We ran DFT (PBE) on LaTiTaO6 [Pna21] (remark: doubtful) and found that its direction-averaged hole mass m_h (harmonic mean) is 2.004 mₑ.
We ran r2SCAN meta-GGA on Ca4PSbO [Amm2, no. 38] (Amm2-ordered, unlike-pair fraction 67%) and found that its direction-averaged hole mass m_h (harmonic mean) is 0.422 mₑ.
We ran DFT (PBE) on TiO2 [Fd-3m] (at 3 GPa) (remark: doubtful) and found that its direction-averaged hole mass m_h (harmonic mean) is 1.309 mₑ. As measured, TiO2 (anatase, I41/amd) at ambient pressure has a hole mass of 0.8 m_e.
We ran optB88-vdW on LaCN2Cl [P21/m] (+4.5% biaxial strain in the (001) plane) and found that its direction-averaged hole mass m_h (harmonic mean) is 2.381 mₑ.
We ran r2SCAN meta-GGA on In3AlN4 [Pm] (+3% biaxial strain in the (001) plane, other dimensions held) and found that its direction-averaged hole mass m_h (harmonic mean) is 0.225 mₑ, its strain energy is 25.56 meV atom⁻¹ and its avg. in-plane stress (+ = tension) is 9.342 GPa.
We ran DFT (PBEsol) on AlGaO3 [R32, no. 155] (shear strain of +3% between the [11-20] and [1-100] directions) (remark: doubtful) and found that its direction-averaged hole mass m_h (harmonic mean) is 1.686 mₑ.
When 15R-ZnS [R3m, no. 160] is calculated with DFT (PBEsol), the direction-averaged hole mass m_h (harmonic mean) is 0.388 mₑ. In the lab, ZnS (phase not stated) shows a hole mass of 0.57 m_e (weighted average).
We ran DFT (PBE) on a 2D sheet of MnI2 (uniaxially strained by +2% along a shortest lattice vector, transverse dimensions unchanged) (remark: doubtful) and found that its direction-averaged hole mass m_h (harmonic mean) is 0.617 mₑ.
When Zn2Cd2S3Se [Pmm2, no. 25] is calculated with PBE+D3, the direction-averaged hole mass m_h (harmonic mean) is 0.331 mₑ.
We ran DFT (PBE) on ZrS2 [Pca21, no. 29] and found that its direction-averaged hole mass m_h (harmonic mean) is 0.421 mₑ.
When ordered Si0.25Ge0.75O2 [Immm, no. 71] is calculated with DFT (PBEsol), the direction-averaged hole mass m_h (harmonic mean) is 1.243 mₑ.
When NaBO2 [P21/c, no. 14] is calculated with r2SCAN meta-GGA (remark: doubtful), the direction-averaged hole mass m_h (harmonic mean) is 2.992 mₑ.
We ran r2SCAN meta-GGA on SnAg2BaS4 [I222, no. 23] ((001) biaxial strain, ε_∥ = +1%, ε_⊥ = 0) and found that its direction-averaged hole mass m_h (harmonic mean) is 0.475 mₑ.
When Zn6HgMgS8 [P3m1, no. 156] is calculated with DFT (PBEsol), the direction-averaged hole mass m_h (harmonic mean) is 0.518 mₑ.
When Al6P4SbAs [Cm, no. 8] is calculated with PBEsol+D3(BJ) (remark: doubtful), the direction-averaged hole mass m_h (harmonic mean) is 0.459 mₑ.
When ZrLa2MgO6 [P21/c, no. 14] (uniaxial ε_[100] = +1.5%, ε_⊥ = 0) is calculated with DFT (PBEsol) (remark: doubtful), the direction-averaged hole mass m_h (harmonic mean) is 1.721 mₑ.